## B hop via Si2+–O–Si4+ (Si(001)/SiO2 interface, model A, crossing 25, θ(Si–O–Si) = 148°, q = +1)
PET-MAD (a learned potential) results
defect formation energy E_form (atom referenced to its energy in c-Si, reference host in the same charge state): 2.03 eV
Em: 1.19 eV

## Sb hopping along O-Si⁴⁺-S(for O) at a Si(110)/SiO2 interface, model E (around 25: Si-O-Si 157° and 138°) at +1.5% strain with charge +1
PET-MAD (a learned potential) results
defect formation energy E_form (atom referenced to its energy in c-Si, reference host in the same charge state): 3.01 eV
final-state energy relative to the initial state of the hop: -0.828 eV

## hydrogen diffusion via O–Si⁴⁺–O around site 1 in the -1.5%-strained SiO2/Si(111) interface model E with net charge +1 (∠Si–O–Si = 121° and 128°)
r2SCAN (CP2K, relaxed, mesh: 1, test path: True) results
defect formation energy E_form (atom referenced to its energy in c-Si, reference host in the same charge state): -1.01 eV
Em: 0.962 eV

## B hopping along Si³⁺-O-C(for Si³⁺) at a Si(110)/SiO2 interface, model E (across 21: Si-O-Si 139°) with charge +1
HSE06 results
defect formation energy E_form (atom referenced to its energy in c-Si, reference host in the same charge state): 0.534 eV
final-state energy relative to the initial state of the hop: -2.07 eV

## P hopping along Si³⁺-O-Si⁴⁺ at a rough Si(001)/SiO2 interface (across 2: Si-O-Si 124°) with charge +1
PET-MAD (a learned potential) results
defect formation energy E_form (atom referenced to its energy in c-Si, reference host in the same charge state): 5.39 eV
final-state energy relative to the initial state of the hop: -0.141 eV

## F hopping along Si⁰-Si³⁺-O at a Si(111)/SiO2 interface, model A (entry 45: Si-Si 2.36 Å, Si-O-Si 141°) with charge -1
HSE06 results
defect formation energy E_form (atom referenced to its energy in c-Si, reference host in the same charge state): -0.883 eV
final-state energy relative to the initial state of the hop: -1.51 eV
Em: 0 eV

## Li migration in the +1 charge state along O-Si⁴⁺-O at the Si(001)/SiO2 interface under +1.0% strain (model B, around site 30, Si-O-Si angles 153° and 157°)
HSE06 results
defect formation energy E_form (atom referenced to its energy in c-Si, reference host in the same charge state): -2.54 eV
final-state energy relative to the initial state of the hop: -0.174 eV
Em: 0.336 eV